DFT results

[HLE17] CuHS [Aem2]: hole mass (harmonic mean over directions) = 0.812 m_e
[GW (G0W0 from r2SCAN)] Rb₂ReCl₆ [Fm3̄m]: onset of strong absorption (10 per μm) = 5.430 eV, reflectance at 589 nm = 7.855 %, refractive index at 589 nm = 1.779, extinction coefficient at 589 nm = 0.000, refractive index at 193 nm = 1.623, extinction coefficient at 193 nm = 0.490
[r2SCAN] CrPd₆Au₂ [C2/m] (remark: not the ground state): density of states within about 0.2 eV of the Fermi level = 1.072 states/eV per atom, spin polarisation near the Fermi level = 40.02 %, largest spin moment on one atom = 3.469 μB
[G0W0+BSE] LiAlSiGeO₆ [P2]: binding energy of the lowest direct exciton = 1.281 eV, energy of the lowest bright exciton = 6.888 eV, refractive index at 589 nm with excitons = 1.543
[r2SCAN+D3(BJ)] C₃₂H₂₂CuN₈O₄S₄ [P1], external pressure of 2 GPa: electron effective mass = 2.55 m_e
[PBEsol] Sb2Al5P4As3 [R3m]: volume = 23.8 Å³/atom
[r2SCAN+D3(BJ)] H₃CdSI₃ [P1]: formation energy = -0.47 eV/atom
[PBEsol] SrO₂ [Pnma], +1.6% equibiaxial strain in (001), other strain components zero: reflectance at 589 nm = 7.878 %, refractive index at 589 nm = 1.780, extinction coefficient at 589 nm = 0.000, refractive index at 193 nm = 2.121, extinction coefficient at 193 nm = 0.272